With rev-vdW-DF2, we obtain for Ir(CO)2 adsorbed on Al/Ir-terminated IrAl(110) a net Bader charge of the adsorbate of -0.88 e, a ΔΦ upon adsorption (1 adsorbate per 1.02 nm²) of 0.31 eV and a highest harmonic wavenumber of the adsorbate of 2008 1/cm.

Calculations on SiH₄/H(1 ML, fcc)/Ru(0001) (adsorbed without dissociation, 0.99/nm²) with r2SCAN+rVV10 yield a net Bader charge of the adsorbate of -0.01 e and an adsorbate-induced work-function shift, Δφ of -0.04 eV.

Calculations on SiF4 adsorbed on α-cristobalite SiO2(101) with 4.9 single silanols per nm² (coverage 0.61 per nm², intact) with r2SCAN+rVV10 yield a net Bader charge of the adsorbate of -0.02 e and a change in vacuum level on adsorption of 0.02 eV.

Calculations on RuI₂ adsorbate on RuAl(100), Al-terminated with rev-vdW-DF2 yield a net Bader charge of the adsorbate of -2.45 e, a ΔΦ upon adsorption (1 adsorbate per 1.07 nm²) of 1.26 eV and a highest harmonic wavenumber of the adsorbate of 176 1/cm.

With r2SCAN+rVV10, we obtain for SiMe4 adsorbed on bare Cu(111) (adsorbed without dissociation, 1.14/nm²) a net Bader charge of the adsorbate of -0.04 e and an adsorbate-induced work-function shift, Δφ of -0.44 eV.

With rev-vdW-DF2, we obtain for BN adsorbate on NbSi₂(101̄2), Si-terminated a net Bader charge of the adsorbate of -1.87 e, a ΔΦ upon adsorption (1 adsorbate per 1.53 nm²) of -0.08 eV and a highest harmonic wavenumber of the adsorbate of 1190 1/cm.

With rev-vdW-DF2, we obtain for cyclo[C(CH2)CCHCHCH] adsorbed on Si-terminated ZrSi2(021) (axes c < a < b) a net Bader charge of the adsorbate of -1.81 e, a ΔΦ upon adsorption (1 adsorbate per 0.92 nm²) of -0.85 eV and a highest harmonic wavenumber of the adsorbate of 3141 1/cm.

Calculations on TaCl₅/Ge(100)-(2×1)-H (one H bonded to each dimer atom) (adsorbed without dissociation, 0.78/nm²) with r2SCAN+rVV10 yield a net Bader charge of the adsorbate of -0.17 e and a change in vacuum level on adsorption of 0.42 eV.

With rev-vdW-DF2, we obtain for Al(N(CH3)3) adsorbed on Rh(111) a net Bader charge of the adsorbate of 1.79 e, a ΔΦ upon adsorption (1 adsorbate per 1.01 nm²) of -2.34 eV and a highest harmonic wavenumber of the adsorbate of 3037 1/cm.

With rev-vdW-DF2, we obtain for SiHF₂* on W(110) a net Bader charge of the adsorbate of -0.59 e, a ΔΦ upon adsorption (1 adsorbate per 1.14 nm²) of 0.35 eV and a highest harmonic wavenumber of the adsorbate of 1590 1/cm.

With r2SCAN+rVV10, we obtain for GeH₄ on Ir(111) bearing a (2×2) quarter layer of O at fcc sites (adsorbed without dissociation, 0.98/nm²) (remark: at best metastable, as a reacted form is lower in r2SCAN+rVV10) a net Bader charge of the adsorbate of 0.01 e and an adsorbate-induced work-function shift, Δφ of -0.13 eV.

With rev-vdW-DF2, we obtain for H adatom on Mo(110) precovered with 7.1 SiCl per nm² (lateral cell area: 1.12 nm²) a net Bader charge of the adsorbate of -0.39 e, a ΔWF on adsorption of -0.02 eV and a highest harmonic wavenumber of the adsorbate of 1136 1/cm.

Calculations on SiH₂ on bare C54-phase TiSi₂(001) (adsorbed without dissociation, 0.64/nm²) with r2SCAN+rVV10 (remark: the thin slab distorts; the surface is metastable, as it has a lower form; some Bader basins are ill defined) yield a net Bader charge of the adsorbate of -0.51 e.

With r2SCAN+rVV10, we obtain for SiH2(NEt2)2 adsorbed on TiN(111), with a full layer of NH in the places of the next N (coverage 0.68 per nm², intact) (remark: an idealized termination) a net Bader charge of the adsorbate of -0.01 e and an adsorbate-induced work-function shift, Δφ of 0.32 eV.

With rev-vdW-DF2, we obtain for the Mo₂N(001) slab (β phase, Mo/N termination) with CH₃CH₂CH₂ adsorbed a net Bader charge of the adsorbate of -0.40 e, a ΔΦ upon adsorption (1 adsorbate per 1.08 nm²) of -0.18 eV and a highest harmonic wavenumber of the adsorbate of 3008 1/cm.

Calculations on SiI₂OH adsorbate on Mo₃Si(110), Si-terminated with rev-vdW-DF2 yield a net Bader charge of the adsorbate of -0.33 e, a ΔΦ upon adsorption (1 adsorbate per 1.35 nm²) of -0.25 eV and a highest harmonic wavenumber of the adsorbate of 3715 1/cm.

With r2SCAN+rVV10, we obtain for HF adsorbed on GaN(0001) with OH on 3/4 of the top Ga atoms and H₂O on the remaining 1/4 (adsorbed without dissociation, 0.95/nm²) (remark: the slab has an unscreened polarization field; the surface is metastable, as it has a lower form) a net Bader charge of the adsorbate of -0.09 e and a change in vacuum level on adsorption of 0.31 eV.

Calculations on Si(CH₃)₂(OC(CH₃)(CHC(CH₃)(O))) on Ni(111) with rev-vdW-DF2 yield a net Bader charge of the adsorbate of -0.31 e, a ΔΦ upon adsorption (1 adsorbate per 1.32 nm²) of -0.81 eV and a highest harmonic wavenumber of the adsorbate of 3079 1/cm.

With rev-vdW-DF2, we obtain for Si-terminated PtSi(011) slab (axes b < a < c) carrying adsorbed PH a net Bader charge of the adsorbate of -0.44 e, a ΔΦ upon adsorption (1 adsorbate per 1.58 nm²) of 0.03 eV and a highest harmonic wavenumber of the adsorbate of 2244 1/cm.

Calculations on (3-dimethylaminopropyl)dimethylindium adsorbed on fluorinated bixbyite In2O3(111), with 10.1 F per nm² (coverage 0.56 per nm², intact) with r2SCAN+rVV10 (remark: partly dissociated, with a bond stretched by over 18%; one of several forms of this termination; a bond of the surface opens) yield a net Bader charge of the adsorbate of 0.63 e and a change in vacuum level on adsorption of -0.92 eV.

With rev-vdW-DF2, we obtain for SiFI adsorbate on CoSi₂(111), Si-terminated a net Bader charge of the adsorbate of 0.06 e, a ΔΦ upon adsorption (1 adsorbate per 1.12 nm²) of 0.03 eV and a highest harmonic wavenumber of the adsorbate of 813 1/cm.

With r2SCAN+rVV10, we obtain for Si(nPr)(OMe)3 adsorbed on β-Si3N4(0001) with 6.0 F and 6.0 NH per nm² (coverage 0.67 per nm², intact) a net Bader charge of the adsorbate of 0.05 e and a change in vacuum level on adsorption of -0.37 eV.

Calculations on HCl(ads) on clean Co(0001) (adsorbed without dissociation, 1.19/nm²) with r2SCAN+rVV10 (remark: at best metastable, as a reacted form is lower in r2SCAN+rVV10) yield a net Bader charge of the adsorbate of 0.02 e, an adsorbate-induced work-function shift, Δφ of -0.48 eV and an absolute Hirshfeld spin moment of the adsorbate of 0.02 μB.

With r2SCAN+rVV10, we obtain for MoO₂Cl₂ adsorbed on Si(100)-(2×1) with one OH and one H per dimer, all OH on the same side of the row (adsorbed without dissociation, 0.85/nm²) (remark: at best metastable, as a reacted form is lower in r2SCAN+rVV10) a net Bader charge of the adsorbate of -0.13 e and a change in vacuum level on adsorption of 0.48 eV.